DFT results

compound & symmetry & case & functional & remark & result \\
\hline
InAl3P2As2 & P1, triclinic & - & DFT (PBEsol) & - & unit-cell edge length a 4.008 Å; lattice constant b 6.931 Å; c lattice constant 6.949 Å \\
Ta5Mo4Co & P4/mmm, tetragonal & - & DFT (r2SCAN) & - & unit-cell edge length a 3.199 Å; c lattice constant 15.79 Å; theoretical density 13.85 g/cm^3; mean nearest-neighbor separation 2.750 Å; minimum interatomic distance 2.707 Å \\
H2VSeO5 & P-1, triclinic & - & rVV10 & - & unit-cell edge length a 5.864 Å; lattice constant b 6.096 Å; c lattice constant 6.373 Å \\
La3AlO6 & Cmc21, orthorhombic & Se_O (site 3 of 4), 1 in 24 & hybrid DFT (HSE06) & - & unit-cell edge length a 9.477 Å; lattice constant b 11.92 Å; c lattice constant 5.675 Å; average distance from the dopant site to its nearest neighbor 2.330 Å; volumetric strain based on volume per atom 3.582 % \\
MnFe2Co2 & Fmmm, orthorhombic & - & DFT (r2SCAN) & - & unit-cell edge length a 2.917 Å; lattice constant b 4.066 Å; c lattice constant 20.22 Å; theoretical density 7.880 g/cm^3; mean nearest-neighbor separation 2.447 Å; minimum interatomic distance 2.434 Å \\
Sc2Zn2Sn & - & (100) film, about 10 Å thick (on the ordered crystal's own axes) & DFT (PBEsol) & - & unit-cell edge length a 4.132 Å; lattice constant b 6.778 Å; mean nearest-neighbor separation 2.655 Å; thickness between the outermost atoms 8.924 Å \\
La5P4As & Immm, orthorhombic & - & DFT (r2SCAN) & - & unit-cell edge length a 4.312 Å; lattice constant b 6.098 Å; c lattice constant 21.56 Å; theoretical density 5.235 g/cm^3; mean nearest-neighbor separation 3.036 Å; minimum interatomic distance 3.027 Å \\
CuIrS2 & P21/m, monoclinic & - & DFT (PBEsol) & - & unit-cell edge length a 6.170 Å; lattice constant b 3.559 Å; c lattice constant 6.836 Å; theoretical density 7.424 g/cm^3; mean nearest-neighbor separation 2.194 Å; conventional-cell β 107.6 ° \\
inverse Heusler Fe2CoGe & - & Mn_Co, 1 in 8 & DFT (r2SCAN) & - & unit-cell edge length a 5.704 Å; average distance from the dopant site to its 8 nearest neighbors 2.510 Å; volumetric strain based on volume per atom 0.798 % \\
Sb2SeTe2 & Pnma, orthorhombic & - & DFT (PBEsol) & - & unit-cell edge length a 9.538 Å; lattice constant b 6.039 Å; c lattice constant 11.56 Å \\
Sr2Cu2Zn & C2/m, monoclinic & - & DFT (PBEsol) & - & unit-cell edge length a 7.216 Å; lattice constant b 9.438 Å; c lattice constant 4.275 Å; theoretical density 5.195 g/cm^3; mean nearest-neighbor separation 2.769 Å; avg. distance from Cu to its 3 NNs 2.496 Å \\
In2Ge2O7 & Fd-3m & Na substituting for Ge, 1 in 8 & DFT (r2SCAN) & - & unit-cell edge length a 9.843 Å; average distance from the dopant site to its 6 nearest neighbors 2.250 Å; volumetric strain based on volume per atom 3.240 % \\
SrCa5Se6 & C2/m, monoclinic & Cl_Se (site 1 of 2), 1 in 18 & DFT (r2SCAN) & - & unit-cell edge length a 7.320 Å; lattice constant b 12.69 Å; c lattice constant 7.319 Å; average distance from the dopant site to its 6 nearest neighbors 3.069 Å; volumetric strain based on volume per atom -0.741 % \\
L12 CrPt3 & Pm-3m, cubic & Ag_Pt, 1 in 24 & DFT (PBEsol) & - & unit-cell edge length a 3.867 Å; average distance from the dopant site to its 12 nearest neighbors 2.751 Å; volumetric strain based on volume per atom 0.371 % \\
In4GaAlSb6 & C2, monoclinic & - & DFT (r2SCAN) & - & unit-cell edge length a 8.093 Å; lattice constant b 24.25 Å; c lattice constant 3.216 Å; conventional-cell β 90.29 ° \\
La4Ir3Ga & Pmm2 & Pt substituting for Ir (site 2 of 3), 1 in 12 & DFT (r2SCAN) & - & unit-cell edge length a 4.056 Å; lattice constant b 4.433 Å; c lattice constant 11.12 Å; average distance from the dopant site to its 9 nearest neighbors 3.072 Å; volumetric strain based on volume per atom 0.305 % \\
BaSr2Pd & Cmcm, orthorhombic & Ca_Sr, 1 in 12 & DFT (r2SCAN) & doubtful: the cells may differ in a second way, such as a distortion that only some of them made, so their differences needn't come from the stated change & unit-cell edge length a 4.265 Å; lattice constant b 14.39 Å; c lattice constant 11.04 Å; average distance from the dopant site to its 2 nearest neighbors 3.029 Å; volumetric strain based on volume per atom 0.804 % \\
Sr3Sn5 & Cmcm, orthorhombic & In_Sn (11-fold site), 1 in 20 & DFT (r2SCAN) & - & unit-cell edge length a 10.75 Å; lattice constant b 8.702 Å; c lattice constant 10.88 Å; average distance from the dopant site to its 11 nearest neighbors 3.419 Å; volumetric strain based on volume per atom 0.189 % \\
MgCd3Te4 & Amm2, orthorhombic & Zn_Cd (site 1 of 2), 1 in 12 & DFT (r2SCAN) & - & unit-cell edge length a 4.605 Å; lattice constant b 9.204 Å; c lattice constant 12.99 Å; average distance from the dopant site to its 4 nearest neighbors 2.673 Å; volumetric strain based on volume per atom -1.298 % \\
CaCu8As4 & I4/m, tetragonal & - & DFT (r2SCAN) & - & unit-cell edge length a 10.27 Å; c lattice constant 3.832 Å; theoretical density 6.970 g/cm^3; mean nearest-neighbor separation 2.509 Å; minimum interatomic distance 2.448 Å \\
Hf2ZrS4Se2 & P3m1, trigonal & Sb_Se (next to 3 Hf), 1 in 8 & r2SCAN+D3(BJ) & - & unit-cell edge length a 3.674 Å; c lattice constant 18.18 Å; average distance from the dopant site to its 3 nearest neighbors 2.935 Å; volumetric strain based on volume per atom 0.767 % \\
MgPb3S4 & C2/m, monoclinic & - & DFT (PBEsol) & - & unit-cell edge length a 6.957 Å; lattice constant b 4.032 Å; c lattice constant 27.00 Å \\
Cs2AgAuF6 & I4/mmm, tetragonal & - & hybrid DFT (HSE06) & - & unit-cell edge length a 6.438 Å; c lattice constant 9.874 Å; theoretical density 5.556 g/cm^3 \\
Zr5Ti3N8 & P4/mmm, tetragonal & P_N (site 2 of 5), 6.25% P & DFT (r2SCAN) & - & unit-cell edge length a 3.215 Å; c lattice constant 18.04 Å; average distance from the dopant site to its 6 nearest neighbors 2.344 Å; volumetric strain based on volume per atom 3.977 % \\